Calculated properties

SCAN gives hexagonal AlPO4 (P-6m2, hexagonal) a net magnetic moment of 0.00 μB per atom.
GGA-PBEsol predicts that NiPd6Sn (Fm-3m) has a net magnetic moment of 0.13 μB per atom.
r²SCAN predicts that cubic BiNb6Sb (F4_132, cubic) has a net magnetic moment of 0.00 μB per atom.
r²SCAN gives orthorhombic Zr3AlN5 (Pnma, orthorhombic) a net magnetic moment of 0.00 μB per atom.
r2SCAN+U predicts that AgCu3MnTeO6 (C2) has a net magnetic moment of 0.00 μB per atom.
r²SCAN gives orthorhombic BiNi4As3 (Cmcm, orthorhombic) a net magnetic moment of 0.00 μB per atom.
r²SCAN gives tetragonal WSc2N4 (I4/mmm, tetragonal) a net magnetic moment of 0.00 μB per atom.
rev-vdW-DF2 predicts that Sn4SbSe7 (Cm) has a net magnetic moment of 0.00 μB per atom.
r2SCAN+U+rVV10 gives monoclinic MoHfCl8 (P2, monoclinic) a net magnetic moment of 0.00 μB per atom.
r2SCAN+rVV10 gives tetragonal Ga2CuPS2 (I-4m2, tetragonal) a net magnetic moment of 0.00 μB per atom.
r2SCAN+U gives InCrO2 (R-3m) a net magnetic moment of 0.00 μB per atom.
r²SCAN predicts that tetragonal Be3Ni8Mn2Th4Si3As4N4 (I4/mmm, tetragonal) (remark: the magnetic order is undecided) has a net magnetic moment of 0.27 μB per atom.
HSE gives orthorhombic NiCs2O3 (Cmcm, orthorhombic) a net magnetic moment of 0.00 μB per atom.
GGA-PBEsol gives scheelite VHoO4 (remark: 4f moments left out) a net magnetic moment of 0.00 μB per atom.
GGA-PBEsol gives NaMgTiTaO6 (R3) a net magnetic moment of 0.00 μB per atom.
r²SCAN gives cubic AlLi3N2 (Ia-3, cubic) a net magnetic moment of 0.00 μB per atom.
HSE06+D3 predicts that RuPoBr6 (P-31c) has a net magnetic moment of 0.00 μB per atom.
r²SCAN predicts that hexagonal Mn5Mo3Zr2Hf2 (P-6m2, hexagonal) has a net magnetic moment of 0.00 μB per atom.
r²SCAN predicts that hexagonal Hf3B (P6_3/mcm, hexagonal) has a net magnetic moment of 0.00 μB per atom.
r²SCAN predicts that Ca4TiO5 (R-3m) (remark: the magnetic order is undecided) has a net magnetic moment of 0.00 μB per atom.
r2SCAN+U predicts that Mn5O8 (P4332) has a net magnetic moment of 0.69 μB per atom.
GGA-PBEsol predicts that tetragonal MnLiC (P4/nmm, tetragonal) (remark: the magnetic order is undecided) has a net magnetic moment of 0.26 μB per atom.
r2SCAN+rVV10 gives trigonal Ga4As2O9 (P321, trigonal) a net magnetic moment of 0.00 μB per atom.
r²SCAN gives tetragonal Pd13Co2Ti5 (P4/mmm, tetragonal) (remark: the magnetic order is undecided) a net magnetic moment of 0.00 μB per atom.